{"compound": "Zn2InAl3O8", "space_group": "#8", "system": "-3% biaxial strain in the (010) plane", "method": "GGA-PBE", "calculated band gap [eV]": 2.27}
{"compound": "W2GeSi3", "space_group": "#38", "method": "GGA-PBE", "remark": "doubtful", "density of states within about 0.2 eV of the Fermi energy [states/eV per atom]": 0.114}
{"compound": "K5AgSe3", "space_group": "#189", "method": "GGA-PBEsol", "volume per atom [Å³/atom]": 35.7}
{"compound": "Cu2NiPb", "space_group": "#225", "method": "SevenNet-l3i5 (machine-learned potential)", "remark": "without LO-TO splitting", "highest optical phonon frequency at Γ [cm^-1]": 136}
{"compound": "GaAlAs2", "space_group": "#156", "system": "+2.4% biaxial strain in the (0001) plane", "method": "HSE06@PBE", "calculated direct gap E_g,dir [eV]": 1.329}
{"compound": "GeSe", "system": "sheet, +2.4% uniaxial strain along a shortest lattice vector, other dimensions held", "method": "GGA-PBEsol", "CBM depth below vacuum [eV]": 3.59}
{"compound": "Ag2FCl", "space_group": "#123", "method": "PET-MAD-S 1.6 (machine-learned potential)", "volume per atom [Å³/atom]": 18.2}
{"compound": "Ti", "space_group": "#139", "method": "LDA", "density of states within about 0.2 eV of the Fermi energy [states/eV per atom]": 2.038, "average band velocity magnitude at E_F [10⁵ m/s]": 3.073}
{"compound": "MnPtAgAl", "space_group": "#216", "method": "PW91", "net magnetization [μB per atom]": 0.98}
{"compound": "GeCSi6", "space_group": "Cm", "system": "-2.4% biaxial strain in the (100) plane", "method": "r²SCAN", "volume per atom [Å³/atom]": 17.4}
{"compound": "TaNb3S8", "space_group": "#10", "method": "GGA-PBE", "calculated band gap [eV]": 0.00}
{"compound": "In2Ga3As3Bi2", "space_group": "#160", "method": "PET-OMat-S (machine-learned potential)", "shear modulus (VRH average) [GPa]": 11.03, "VRH-averaged elastic modulus E [GPa]": 30.23, "elastic stiffness coefficient c11 [GPa]": 48.49, "elastic stiffness coefficient c12 [GPa]": 24.98, "elastic stiffness coefficient c13 [GPa]": 37.34, "elastic stiffness coefficient c33 [GPa]": 73.53}